DFT results

1. Al2PTaO8 (Cmmm, No. 65): LDA hole mass (harmonic mean over directions) 1.816 m_e
2. Ag2CuGd3O6 (C2/m, No. 12): PBEsol hole mass (harmonic mean over directions) 1.682 m_e, shear modulus (Hill average) 28.97 GPa, Young's modulus (Hill average) 80.21 GPa, highest zone-centre vibration of the computed cell 619.1 cm⁻¹, largest spin moment on one atom 6.838 μB, energy of mixing from GdCuO2 and GdAgO2 in the R-3m structure 11.11 meV/atom
3. AlB3SbAs3 (Pm, No. 6): TASK hole mass (harmonic mean over directions) 0.252 m_e
4. Mg5STe4 (I-4m2): vdW-DF-cx (remark: doubtful) hole mass (harmonic mean over directions) 0.491 m_e
5. AlGa2BSb4 (I-42m, No. 121): r2SCAN hole mass (harmonic mean over directions) 0.128 m_e
6. ZnCdSi2P4 (I-4, No. 82): PBEsol hole mass (harmonic mean over directions) 0.334 m_e, shear modulus (Hill average) 46.96 GPa, Young's modulus (Hill average) 119.4 GPa, elastic constant C11 131.8 GPa, elastic constant C12 62.59 GPa
7. Bi2CaSrBa2Br2 (R3m, No. 160): rev-vdW-DF2 (remark: doubtful) hole mass (harmonic mean over directions) 1.223 m_e
8. HgHfF6 (R-3): r2SCAN (remark: doubtful: it relaxed to a cell whose proportions differ from the given one's by over 8%) hole mass (harmonic mean over directions) 1.816 m_e, shear modulus (Hill average) 10.08 GPa, Young's modulus (Hill average) 24.82 GPa, elastic constant C11 24.71 GPa, elastic constant C12 2.11 GPa
9. Zn4RhSc (F-43m, No. 216): LDA hole mass (harmonic mean over directions) 0.149 m_e
10. AlHgSCl (P3m1, No. 156): r2SCAN hole mass (harmonic mean over directions) 0.668 m_e
11. GaAg2YS4 (I-4, No. 82): r2SCAN hole mass (harmonic mean over directions) 1.992 m_e
12. MgSb2 (I4122, No. 98): optB86b-vdW hole mass (harmonic mean over directions) 0.175 m_e